Simulation summary

Task: estimate the r²SCAN result for interstitial H in the near-interface region of the Al2O3/In-terminated InP(001) system (0.7 Å into the amorphous Al2O3 from interface 2, the lower cation-terminated (001) face of InP against Al2O3, bonded to 1 O at charge +1, bonded to 1 In at charge -1) (remark: one site in one model; shallow levels aren't counted; includes a wider rearrangement of the stack; its depth differs with its charge).
Answer: stable charge state across the InP band gap 1 e